r2SCAN meta-GGA predicts that Ni5Cu7 in P3m1 (+2.4% biaxial strain in the (0001) plane) has an average DOS within approximately ±0.4 eV of the Fermi level of 0.742 states/eV per atom and a maximum spin magnetic moment on a single atom of 0.696 μ_B.
WC gives rhombohedral Ga3In4P5Sb2 in R3m an average DOS within approximately ±0.4 eV of the Fermi level of 0.408 states/eV per atom.
r²SCAN+SOC predicts that monoclinic Ge3MoSiV in Cm has an average DOS within approximately ±0.4 eV of the Fermi level of 0.335 states/eV per atom.
r2SCAN meta-GGA gives Ni2AgS4 in P2/m an average DOS within approximately ±0.4 eV of the Fermi level of 0.340 states/eV per atom.
OFR2 gives orthorhombic Al4Cu3PtTa4 in Amm2 (at 10 gigapascals) an average DOS within approximately ±0.4 eV of the Fermi level of 0.588 states/eV per atom.
r2SCAN meta-GGA predicts that orthorhombic Li4Sc3Si4 in Immm (lattice fixed to that of Sc3Cu4Si4) has an average DOS within approximately ±0.4 eV of the Fermi level of 0.228 states/eV per atom.
HSE06 hybrid DFT gives BaTa4O6 in P4/mmm an average DOS within approximately ±0.4 eV of the Fermi level of 0.131 states/eV per atom.
DFT-LDA predicts that trigonal SSe5Sn5Te4 in P3m1 ((0001) plane strained biaxially by +2%, remaining dimensions unchanged) has an average DOS within approximately ±0.4 eV of the Fermi level of 0.320 states/eV per atom.
HSE06 hybrid DFT predicts that orthorhombic B4UW in Cmmm (biaxially strained by +3% in the (001) plane) has an average DOS within approximately ±0.4 eV of the Fermi level of 0.280 states/eV per atom and a spin polarisation near the Fermi level of -3.21 %.
DFT-LDA predicts that rhombohedral NiPt3Se8 in R-3m has an average DOS within approximately ±0.4 eV of the Fermi level of 0.268 states/eV per atom.
r2SCAN meta-GGA predicts that orthorhombic Ag2AlZn5 in Pbam (biaxially strained by +1% in the (010) plane) has an average DOS within approximately ±0.4 eV of the Fermi level of 0.287 states/eV per atom and a mean in-plane stress σ∥ (positive = tensile) of 1.040 GPa.
GGA-PBEsol gives cubic Au12CuZn3 in Im-3m (remark: doubtful: the k-mesh, or the interpolation on it, may be too coarse) an average DOS within approximately ±0.4 eV of the Fermi level of 0.330 states/eV per atom.
DFT-LDA gives monoclinic BiSb3Y4 in P2/c an average DOS within approximately ±0.4 eV of the Fermi level of 0.153 states/eV per atom.
BEEF-vdW gives hexagonal CrMoN4W2 in P-6m2 an average DOS within approximately ±0.4 eV of the Fermi level of 0.570 states/eV per atom.
DFT-LDA gives cubic Al3Pu (biaxially strained by +4.5% in the (001) plane) an average DOS within approximately ±0.4 eV of the Fermi level of 1.160 states/eV per atom, an E_strain of 38.45 meV atom⁻¹ and a mean in-plane stress σ∥ (positive = tensile) of 6.693 GPa.
TASK gives trigonal Pt2Sn2Te10V in P-3m1 an average DOS within approximately ±0.4 eV of the Fermi level of 0.469 states/eV per atom, a spin polarisation near the Fermi level of 28.14 % and a maximum spin magnetic moment on a single atom of 2.355 μ_B.
GGA-PBEsol gives Cu2GeTe3 in Fdd2 an average DOS within approximately ±0.4 eV of the Fermi level of 0.267 states/eV per atom and a structural energy difference relative to the Cc form of 1.12 meV atom⁻¹.
r2SCAN meta-GGA gives monoclinic Al5Te6 in C2/m (lattice fixed to that of In5Te6) an average DOS within approximately ±0.4 eV of the Fermi level of 0.300 states/eV per atom.
HSE06 hybrid DFT predicts that monoclinic C6HfMo2Ta4Zr in Pm has an average DOS within approximately ±0.4 eV of the Fermi level of 0.169 states/eV per atom.
HSE06 hybrid DFT predicts that monoclinic CoFe10Pd in C2/m has an average DOS within approximately ±0.4 eV of the Fermi level of 0.357 states/eV per atom, a spin polarisation near the Fermi level of -41.96 % and a maximum spin magnetic moment on a single atom of 3.187 μ_B.
HSE06 hybrid DFT predicts that Sr3MnFeO7 in Cmcm (remark: not the ground state) has an average DOS within approximately ±0.4 eV of the Fermi level of 0.041 states/eV per atom, a spin polarisation near the Fermi level of 96.48 % and a maximum spin magnetic moment on a single atom of 3.455 μ_B.
GGA-PBEsol predicts that Pt3Ni5Ge3Si5 in Cm has an average DOS within approximately ±0.4 eV of the Fermi level of 0.310 states/eV per atom.
rev-vdW-DF2 predicts that monoclinic Hf2S5Te3Zr2 in Pm (uniaxial strain ∥ [001]: -1.2%) has an average DOS within approximately ±0.4 eV of the Fermi level of 0.190 states/eV per atom, an E_strain of 1.257 meV atom⁻¹ and an axial stress under uniaxial loading (tensile positive) of -1.237 GPa.
WC predicts that CoPt3Al12 in P4/mmm (-0.75% biaxial strain in the (001) plane) has an average DOS within approximately ±0.4 eV of the Fermi level of 0.402 states/eV per atom.